Calculated properties

[GGA-PBEsol] Ru₂Si₄TaTi (P2/m, #10): calculated bandgap = 0.00 eV